DFT results

[PBEsol] Zr4Nb3VW4 (P2/m): longitudinal acoustic velocity (polycrystalline average) = 4.973 km/s, polycrystalline shear wave velocity = 2.358 km/s, elastic Debye temperature θD = 299.3 K
[PBEsol] BiKFr2H2F4 (I4/mmm, tetragonal): E_f = -1.72 eV/atom
[HSE12s+SOC] TaWZr2C4 (Pmm2): N(E) within ~0.2 eV of EF = 0.476 states/eV per atom
[WC] Cu5Ag (P4/mmm, tetragonal), uniaxially strained by +1.5% along [110], zero transverse strain: N(E) within ~0.2 eV of EF = 0.296 states/eV per atom, strain energy Es = 1.626 meV/atom, tension-positive uniaxial stress = 2.331 GPa